First-principles data

| Compound | Symmetry | System | Theory | Remark | Surface energy [J/m^2] |
|---|---|---|---|---|---|
| (10-10) Sn2FeY6 surface | P-62m | 7.0 Å film | HSE06 | doubtful: it includes the strain energy of another functional's geometry | 1.19 |
| (001) Rh2Cr surface | Cmcm | 10.5 Å film | MACE-MPA-0 (machine-learned potential) | - | 1.99 |
| (100) RhZrMg2 surface | I4/mmm | 10.7 Å film | PBEsol | - | 1.32 |
| (100) InCu surface | I4/m | 4.7 Å film | r²SCAN | - | 0.87 |